Computed values

Crystal; Symmetry; Case; Functional; Remark; Result
gas-phase abstraction reaction of SiH(CH₃)₃ with NH₂ to give Si(CH₃)₃ and NH₃; -; -; ωB97X-D3(BJ); -; "N-H distance (new bond in the second product) 1.01 Å; N-H Mayer bond order (new bond in the second product) 1.00; Hirshfeld charge on the N in the second product -0.33 e"
anatase TiO₂; -; Cr_Ti, net spin 1 μB at charge +3 and 2 μB at charge +2; HISS; "the same atoms are lower as another defect; the spin is unsure; such values missed their lab check"; "relaxation energy (charge +3, from the geometry of charge +2) 1.15 eV; Huang Rhys factor (charge +3, from the geometry of charge +2) 29; effective phonon energy (charge +3, along the +3/+2 configuration coordinate) 35 meV; relaxation energy (charge +2, from the geometry of charge +3) 1.40 eV; Huang Rhys factor (charge +2, from the geometry of charge +3) 38; effective phonon energy (charge +2, along the +3/+2 configuration coordinate) 32 meV"
a-In–Ga–Zn–O with cation ratio In:Ga:Zn = 5:1:6; -; "In atom (bonded to 5 O; to 6 O without the defect; 3.06 Å from the defect) at interstitial H (charge -1; as H on metal; nearest metals In at 1.9 Å, In at 2.1 Å, Zn at 2.7 Å, Zn at 2.9 Å and In at 3.1 Å)"; LAK on r2SCAN geometries; "such values missed their lab check, which had only other elements; a learned potential made the glass; usually not the lowest form at this charge"; quadrupole coupling C_Q of ¹¹⁵In 212 MHz
second transition state in the aqueous cleavage of the Mo-N bond of MoO2(OH)-NHMoO2OH (a cluster model of the oxidised surface of a nitride of Mo) by HF2⁻; -; "3 further explicit waters, etchant at 1 mol/L, a path on which the metal first binds the new group; at this point: Mo-N breaks"; B3LYP-D4/C-PCM; -; "Mo-N distance (bond to the leaving group) 3.438 Å; magnitude of the imaginary frequency 75 cm-1"
α-cristobalite SiO2(101) with 4.9 single silanols per nm²; -; "band of the torsion of OH bonded to Si (mixed with the bend of OH bonded to Hf; the lower in wavenumber of 2 such; one mode per cell) at the reacting site after the step Hf-O-H* + GaMe3 → Hf-O-GaMe2* + CH4 (earlier: HfCl4 binds at O-H and loses Cl as HCl, then H2O replaces the grafted group's Cl with OH, releasing HCl (three times)), 1.6 nm² cell"; r2SCAN+rVV10; the product may have lower forms; share of the named motion in the band 71 %
gas-phase insertion SiH(N(CH3)2)3 + SiCl2 → CH3N(CH3)Si(N(CH3)2)(SiHCl2)N(CH3)CH3; -; -; transition-state theory with Eckart tunneling on ωB97M-V//ωB97X-D3(BJ); "this method missed its lab check on rates; may be far slower at low pressure"; "log10 of the reaction probability per collision (100 °C, high-pressure limit) -11.2; log10 of the reaction probability per collision (200 °C, high-pressure limit) -10.1; log10 of the reaction probability per collision (300 °C, high-pressure limit) -9.4; log10 of the reaction probability per collision (400 °C, high-pressure limit) -8.8"
monolayer PtSSe on monolayer HfS₂, Se-Pt-S from the bottom, in AbC AbC stacking; -; sites lettered from the bottom, anions in capitals, strained to a common lattice; optB86b-vdW; "not checked against measurements; sensitive to the choice of valence shells"; interlayer spacing between the facing atomic planes 2.967 Å
substitutional Ru on Al sites at the Al₃Sc(111)/TiN(111) interface (Ti-terminated TiN); -; substituting for Al 3.6 Å from the interface plane, one solute atom per 0.87 nm², matched at 1:4 surface cells, rotated by 0°, TiN strained by -3.4% and -3.4%; r²SCAN; "not checked against measurements; an idealized interface, with no sites tried inside the TiN"; segregation energy from a substitutional site in bulk Al3Sc (negative if bound) 0.27 eV
reaction Al(C2H5)3* → Al(C2H5)2* + C2H5* on Al-terminated RuAl(100) precovered with 1.9 chd per nm²; -; 1.61 nm² cell, chd: 1,3-cyclohexadiene; harmonic transition-state theory on rev-vdW-DF2; "this method missed its lab check on clean surfaces' barriers; the barrier may be too high, as the path starts above the reactants' lowest state; may be too fast, as any rise to the separated fragments isn't counted"; "log10 of the forward rate constant in s⁻¹ (200 °C) 3.5; log10 of the forward rate constant in s⁻¹ (300 °C) 5.3; log10 of the forward rate constant in s⁻¹ (400 °C) 6.6; log10 of the reaction probability per collision from the gas (300 °C, if the layer doesn't block it) -0.6"
monoclinic HfO2; P21/c; N on O's site next to Y on Hf's site, charge +3, spin 1/2, on the O site with 3 Hf at a mean 2.08 Å, about C1 symmetry, nucleus: N with 2 O at 1.34 to 1.36 Å, 2 Hf at 2.47 to 2.58 Å and 1 Y at 2.95 Å, part of the defect and with the most spin; PBEsol on HSE06 geometries; -; "isotropic ¹⁴N hyperfine coupling a 24.6 MHz; axial ¹⁴N hyperfine coupling b (A∥ = a + 2b) 36.1 MHz; quadrupole coupling eQVzz/h of ¹⁴N 4.84 MHz; net spin on the atom (in its Voronoi cell) 0.594 electrons"
diamond cubic Si; Fd-3m; Au on Si's site next to Ge on Si's site, charge +1, spin 1, about Cs symmetry, nucleus: Si with 4 Si at 2.35 to 2.36 Å, 5.95 Å from the atom with the most spin, mean of 2 alike; r2SCAN on HSE06 geometries; "the ground state is unsure; the isotropic part lacks core polarization"; "isotropic ²⁹Si hyperfine coupling a -11.3 MHz; axial ²⁹Si hyperfine coupling b (A∥ = a + 2b) -2.42 MHz"
reaction Ru(hfac)2(CO)2* → Ru(CF3C(O)CC(CF3)O)(hfac)(CO)2* + H* on Ru(0001) precovered with 3.8 NH per nm²; -; 1.59 nm² cell, hfac: hexafluoroacetylacetonate; RPBE//rev-vdW-DF2; any barrier to entering the layer is left out; energy of the transition state relative to the gas-phase reactant 2.97 eV
a 5-layer stack of MoS2 in AbA CaC BcB CaC AbA stacking; -; sites lettered from the bottom, anions in capitals; rev-vdW-DF2; "not checked against measurements; this method probably binds layers somewhat too strongly"; interlayer binding energy (per interface) 22.66 meV/Å²
free-standing (110)-cut membrane of rutile-structured GeO₂ (P42/mnm) comprising 6 cationic layers; -; 2×1 cell, bare, doped with 1 Si for Ge per 36 Å² cell, dopants in the outermost cation layer; r2SCAN+rVV10; this method missed its lab check; segregation energy from the film's middle (negative if favorable) 0.117 eV per Si
the aqueous cleavage of the Ga-N bond of GaCl2(H2O)-NHGa(OH)2(H2O) (a cluster model of GaN) by water; -; 3 further explicit waters, in pure water, hydrolysis; PBE0-D3(BJ)/SMD//B3LYP-D4; "this method missed its lab check; the change with temperature is unreliable; the metal has fewer neighbors than in many solids, so may react far more easily than its film; the metal may hold too few waters; ωB97M-V's barriers on metals are below measured ones; forms with a further bridge, which can be much lower, were left out"; "log10 of the Eyring rate per bond in s⁻¹ (80 °C, in pure water) 4.1; log10 of the Eyring rate per bond in s⁻¹ (160 °C, in pure water) 4.1"
initially bare 4H-SiC(11-20), after adsorbing 1.9 Br per nm²; -; 1.07 nm² cell; r2SCAN+rVV10; from a provisional projection; "mean ICOHP of the intact back bonds to Si before the modification (surface C bonded to 1 Br of the added atoms) -8.53 eV; mean ICOHP of the intact back bonds to Si after the modification (surface C bonded to 1 Br of the added atoms) -7.07 eV"
the gas-phase protolysis Nb(NH2)3F2 + NH3 → Nb(NH2)4F + HF; -; -; ωB97X-D3(BJ); -; "Nb-F distance (reacting bond in the first reactant) 1.90 Å; Nb-F Mayer bond order (reacting bond in the first reactant) 0.94; Hirshfeld charge on the Nb in the first reactant 0.96 e; H-N distance (reacting bond in the second reactant) 1.01 Å; H-N Mayer bond order (reacting bond in the second reactant) 1.00"
glassy InGaZnO₄; -; "metal with a share of the trapped electrons at an O vacancy holding one H (charge -1; with two electrons trapped on metals)"; LAK ΔSCF on r2SCAN geometries; "not checked against measurements; a learned potential made the glass; without the cell's charged background, about 0.2 eV higher per unit of positive charge; some sites may ionize in a larger cell; some sites aren't minima in HSE06; some sites include a lasting rearrangement of the glass; most sites are probably less stable than at charge +1"; "core-level Ga 2p binding-energy shift (relative to its element's mean in the defect-free film, mean over 36 sites where that is Ga) -0.61 eV; core-level Ga 2p binding-energy shift (relative to its element's mean in the defect-free film, lowest of 36 sites where that is Ga) -1.21 eV; core-level Ga 2p binding-energy shift (relative to its element's mean in the defect-free film, highest of 36 sites where that is Ga) -0.04 eV"
single Nb atom on free-standing ML 1T-SnS₂ with a top-bottom S vacancy pair at the shortest possible separation; -; where it lands, in a periodic sheet of 46 atoms; r2SCAN+rVV10; -; "highest filled level relative to the vacuum (on the atom's side) -5.83 eV; lowest empty level relative to the vacuum (on the atom's side) -4.99 eV"
HfSiO₄ with an amorphous structure; -; reaction Si-O + CH3OH → Si-OCH3 + H-O of one molecule with one Si-O bond, at one 1.62 Å bond picked as typical, with the attacked Si bonded to 4 O, and the leaving O to 2 Si at an angle of 133° to the bond; PBE0-D3(BJ) on r2SCAN+rVV10 geometries; "the same calculation in r2SCAN+rVV10 missed its lab check on reaction energies; a learned potential made the glass; other bonds change too; the search is unsure in glasses with a metal"; reaction energy (from the free gas and the empty glass, negative if favourable) 0.79 eV
ZrO₂:Ga (Pca2₁, 6.25% cation-site substitution, 1.56% of O sites vacant for charge balance); -; (001) film at +1% biaxial strain, one quasi-random Zr30Ga2O63 cell, uniform polarization reversal through the tetragonal structure; r2SCAN+rVV10; "not checked against measurements; the reversed state isn't stable"; barrier to reach the tetragonal phase 10.7 meV per formula unit
a-Ga-Zn-O (cation ratio Ga:Zn = 5:1); -; Ga atom (bonded to 4 O at 1.83 to 1.86 Å), defect-free, quenched sample 3; LAK on r2SCAN geometries; "such values missed their lab check; a learned potential made the glass"; quadrupole coupling C_Q of ⁷¹Ga 4.0 MHz
amorphous In-Zn oxide (In:Zn = 5:1); -; "O atom (bonded to 3 In; to 4 In without the defect; 2.89 Å from the defect) at an O vacancy holding two H (charge 0; as two H on metals; the missing O was bonded to 2 In and 1 Zn; nearest metals Zn at 1.9 Å, In at 2.2 Å, In at 2.4 Å, Zn at 3.2 Å and In at 3.4 Å)"; r²SCAN; "not checked against measurements; a learned potential made the glass; the structure isn't a minimum in HSE06; with the core hole its sign may differ"; "initial-state O 1s binding-energy shift (relative to its element's mean in the defect-free film) 0.28 eV; initial-state O 1s binding-energy shift (relative to the same atom without the defect) 0.12 eV"
β-Si₃N₄; -; B_Si–Si_N pair, on the N site with 3 Si neighbours at a mean 1.73 Å, net spin 0 μB at charge +2 and 1 μB at charge +1; HISS; such values missed their lab check; "relaxation energy (charge +2, from the geometry of charge +1) 1.41 eV; Huang Rhys factor (charge +2, from the geometry of charge +1) 29; effective phonon energy (charge +2, along the +2/+1 configuration coordinate) 43 meV; relaxation energy (charge +1, from the geometry of charge +2) 1.77 eV; Huang Rhys factor (charge +1, from the geometry of charge +2) 37; effective phonon energy (charge +1, along the +2/+1 configuration coordinate) 44 meV"
(0001) face of bare rhenium; -; ordered monolayer of the carboxylic acid C7H6O2 (R-COOH → RCOO* + ½ H2, R = phenyl); r2SCAN+rVV10 on rev-vdW-DF2 geometries; "this kind of calculation missed its lab check; at one density or more, a ring has leant over, and binds through its carbons"; packing density with the lowest energy per molecule (out of 3.81, 4.36 and 5.08) 3.81 molecules/nm²
amorphous In-Ga-Zn oxide (In:Ga:Zn = 2:3:1); -; "O atom (bonded to 2 In and 1 Ga; 3.04 Å from the defect) at an O vacancy (charge 0; the missing O was bonded to 2 In and 2 Ga; nearest metals In at 1.9 Å, Ga at 1.9 Å, Ga at 2.4 Å, In at 2.4 Å and In at 3.6 Å)"; r²SCAN; "such values missed their lab check; a learned potential made the glass"; "quadrupole coupling C_Q of ¹⁷O 5.90 MHz; field-gradient asymmetry η 0.22"
O vacancy with added N near the amorphous HfO₂/amorphous In₂O₃ interface; -; 0.0 Å into the amorphous HfO2 from interface 1; HSE; "one site in one model; the defect moves or rebonds away from this site"; intrinsic atomic orbital (IAO) charge of the N atom (charge state +4) 0.08 e
rhombohedral LaAlO₃; -; Co_Al, net spin 3 μB at charge -1 and 2 μB at charge -2; HISS + one-dimensional multiphonon theory with HSE06 coupling; "depends on where the coupling is taken; such values missed their lab check badly, and real capture can be far faster"; direct multiphonon capture cross-section at 300 K (electron capture at charge -1) 6.7e-21 cm²
tetragonal rutile SnO₂; -; Oᵢ, net spin 1 μB at charge +1 and 0 μB at charge 0; r²SCAN; one charge would lose its carrier to a band; "mass-weighted displacement ΔQ between the charge states (+1/0) 3.98 amu^½ Å; largest displacement of an atom between the charge states (+1/0) 0.28 Å"
the reaction MoCp2Cl2* + Al(CH3)3* → MoCp2Cl* + Al(CH3)3Cl* on Mo(110); -; -; harmonic transition-state theory on RPBE//rev-vdW-DF2; "a pose with a barely broken bond is lower; an adsorbate's ring lies on the surface, and has nearly left its metal; the barrier may be far too high, as the path may not begin at the reactant's lowest pose; only an estimate, as no saddle converged"; log10 of the backward rate constant in s⁻¹ (300 °C, per site at unit coverages) -9.7
Mo₂N; I4₁/amd; vanadium interstitial defect; RPBE on r2SCAN geometries; "not checked against measurements; the host's order may not be its lowest; the perfect host can distort, which makes this less sure"; solution energy (against bulk V) 4.41 eV
a-In–Ga–Zn–O with cation ratio In:Ga:Zn = 4:1:1; -; "O atom (bonded to 2 In and 1 Ga; 3.77 Å from the defect) at interstitial H (charge -1; as a hydroxyl; nearest metals In at 2.6 Å, In at 2.7 Å, In at 2.7 Å, In at 3.0 Å and In at 3.1 Å)"; HSE06 on r2SCAN geometries; "such values missed their lab check; a learned potential made the glass; it may ionize in a larger cell; metals trap two of the electrons, and in HSE06 such forms are almost never as stable as charge +1"; quadrupole coupling C_Q of ¹⁷O 5.68 MHz